With HSE06, we obtain for a (100)-oriented Ta8Pt surface (I4/mmm, tetragonal) (19.2 Å thick film) a density of states within about 0.2 eV of the Fermi level of 0.657 states/eV per atom. Calculations on a (110)-oriented AgIn5 surface (P4/mmm, tetragonal) (6.9 Å thick film) with HSE06 (remark: doubtful) yield a density of states within about 0.2 eV of the Fermi level of 0.265 states/eV per atom. Calculations on YTaAl (P4/nmm, tetragonal) with vdW-DF yield a density of states within about 0.2 eV of the Fermi level of 0.755 states/eV per atom. With LDA+SOC, we obtain for a (11-20)-oriented Cr2SbTe6 surface (P-31m, trigonal) (3.5 Å thick film) (remark: not the ground state) a density of states within about 0.2 eV of the Fermi level of 0.448 states/eV per atom, a largest spin moment on one atom of 3.402 μB and a largest orbital moment on one atom, in size of 0.027 μB. With PBEsol, we obtain for Ba2Au2Sn (Immm, orthorhombic) a density of states within about 0.2 eV of the Fermi level of 0.337 states/eV per atom, a shear modulus (Hill average) of 19.52 GPa, a Young's modulus (Hill average) of 51.60 GPa, a Poisson's ratio (Hill average) of 0.322, a longitudinal speed of sound in a polycrystal of 2.875 km/s and a transverse speed of sound in a polycrystal of 1.473 km/s. With r2SCAN, we obtain for the (001) surface of Hf2Zn3 (Cmcm) (6.3 Å film) a density of states within about 0.2 eV of the Fermi level of 0.944 states/eV per atom. With PBEsol, we obtain for the (010) surface of La6Co2N (C2/m) (3.8 Å film) a density of states within about 0.2 eV of the Fermi level of 1.299 states/eV per atom. Calculations on Ta5W4Pt (P4/mmm) with HSE12 yield a density of states within about 0.2 eV of the Fermi level of 0.473 states/eV per atom.